Computed values

compound; symmetry; case; theory; remark; result
Mg₂CdZnTe₄; Cm, monoclinic; -; GGA-PBEsol; -; formation energy -0.6 eV per atom
In₂CS; I-42d, tetragonal; -; HSEsol; -; calculated band-gap energy 1.5 eV
HfZr₂N; Cmc2₁, orthorhombic; (010)-plane biaxial strain: -1.5%; v2-sregTM; -; D(E) averaged from about 0.2 eV below to about 0.2 eV above EF 0.669 states/eV per atom
Mg₂Mn₄Se₄TeS; Cm, monoclinic; -; GGA-PBEsol; doubtful: the gap is so narrow that the bands may be inverted; effective mass of electrons 1.81 m_e
Sc2Y2GaP5; R-3m; -; r²SCAN; -; calculated band-gap energy 0.0 eV
rosiaite-type NiSb2O6; P-31m; -; r²SCAN; -; total magnetic moment per atom 0.2 μB/atom
Ba₂Pt₄GeSb₃; P-4m2, tetragonal; -; GGA-PBEsol; -; cell volume per atom 23 Å3/atom
Au₃Cu₂; R-3m, rhombohedral; in the unit cell of Pt₃Cu₂; HSE12; -; D(E) averaged from about 0.2 eV below to about 0.2 eV above EF 0.209 states/eV per atom